First-principles data

A neutral vacant aluminum site (next to 11 Al and 1 Ni) in Ni-Al compound NiAl$_8$ in I4/mmm (27-atom supercell, Ni-rich conditions) was studied in DFT-HSE06 (remark: doubtful: it includes the strain energy of another functional's geometry), where its formation energy equals 0.7 eV. Within DFT-HSE06, a neutral vacant silver site (site 2 of 2) in Ag$_4$GeSb$_3$Te$_8$ in R$\bar{3}$m (32-atom supercell, referenced to the pure elements) (remark: doubtful: it includes the strain energy of another functional's geometry) is found to have a formation energy of 0.1 eV.